DFT results

With DFT (r2SCAN), we obtain for Zr16BaC12O8 (R-3m) a volume of 14.8 Å³/atom.
With r2SCAN+rVV10, with faces that a learned potential relaxed and DFT didn't, we obtain for Cu4AgO5 (I4/m) (face: (0 0 1)) a formation energy of a 5 nm particle, from slabs that a learned potential relaxed and DFT didn't of -0.476 eV per atom.
Calculations on Os2BaB2 (I4/mmm) with DFT (r2SCAN) yield a volume of 18.4 Å³/atom.
With DFT (r2SCAN), we obtain for Ti2GaAl (P4/mmm) a bulk modulus of 125 GPa.